According to r2SCAN, ScZrP$_{2}$ (No. 123) has a D(E) averaged from about 0.4 eV below to about 0.4 eV above E$_{F}$ of 0.317 states/eV per atom.
At the OFR2 level, Pd substituting for Au in Y3Au2Al3 (P31m) (1 in 6) shows a D(E) averaged from about 0.4 eV below to about 0.4 eV above E$_{F}$ of 0.625 states/eV per atom.